## an O vacancy holding two H in amorphous InGaZnO4 of low density (4.75 g/cm³), Fermi level at the conduction band minimum, against ½O2 and ½H2
HISS results
remark: a learned potential made the glass; not checked against measurements
standard deviation over sites of the formation energy (charge +2): 0.59 eV
standard deviation over sites of the formation energy (charge 0): 0.57 eV

## one Cl atom replacing one O atom in amorphous In-Ga-Zn oxide (In:Ga:Zn atomic ratio 1:1:4), n-type limit (E_F at the CBM), references ½Cl2 and ½O2
DFT (r2SCAN) results
remark: a learned potential made the glass; not checked against measurements; some of its traps are shallow in r2SCAN, and may ionise in a larger cell
standard deviation over sites of the formation energy (charge -1): 0.62 eV